First-principles data

Task: estimate the HSE06 result for Mg on Hf's site in monoclinic HfO2 (P21/c) (net spin 0 μB at charge 0 and 1 μB at charge -1) (remark: one charge is never the lowest (negative U); one vibration describes it poorly; from an extrapolated curve; such values missed their lab check).
Answer: S (q = 0, from the q = -1 geometry) 32

Task: estimate the HSE06 result for interstitial K in α-quartz SiO2 (P3221) (net spin 0 μB at charge +1 and 1 μB at charge 0) (remark: one charge is never the lowest (negative U); one vibration describes it poorly; from an extrapolated curve; such values missed their lab check).
Answer: S (q = 0, from the q = +1 geometry) 120